Computed values

Calculations on RhCl(CO)₂(a) → Rh(CO)₂(a) + Cl(a) on the Rh(211) surface with a preadsorbed oxygen density of 7.5 atoms/nm² (1.07 nm² surface supercell) with optB88-vdW//rev-vdW-DF2 (remark: the same calculation in rev-vdW-DF2 missed its lab check on clean surfaces' barriers; the layer rearranges into a higher form than its reference, and a lower one may exist; the barrier may be too high, as the path starts above the reactants' lowest state) yield an activation barrier from the adsorbed reactant of 0.32 eV.
Calculations on the reaction IrF* → Ir* + F* on Ir(111) precovered with 3.9 N per nm² (1.03 nm² cell) with optB88-vdW//rev-vdW-DF2 (remark: the same calculation in rev-vdW-DF2 missed its lab check on clean surfaces' barriers) yield an activation barrier from the adsorbed reactant of 1.42 eV, a reverse activation barrier from the separately adsorbed products of 0.42 eV and an energy of the transition state less that on the clean surface, both relative to the gas of 0.75 eV.
Calculations on the reaction Ru(EtCp)(dmpd)* → Ru(CH3C(CH2)CHC(CH2)CH2)(EtCp)* + H* on Ru(10-15) precovered with 11.8 H per nm² (1.69 nm² cell, dmpd: 2,4-dimethylpentadienyl) with optB88-vdW//rev-vdW-DF2 (remark: the same calculation in rev-vdW-DF2 missed its lab check on clean surfaces' barriers) yield an activation barrier from the adsorbed reactant of 0.91 eV and an energy of the transition state relative to the gas-phase reactant of -1.86 eV.
Calculations on the reaction SiH4* → SiH3* + H* on Mo(110) precovered with 2.3 (Cp) per nm² (1.75 nm² cell) with optB88-vdW//rev-vdW-DF2 (remark: the same calculation in rev-vdW-DF2 missed its lab check on clean surfaces' barriers; an adsorbed state may be short-lived; it may split as it lands) yield an activation barrier from the adsorbed reactant of 0.01 eV.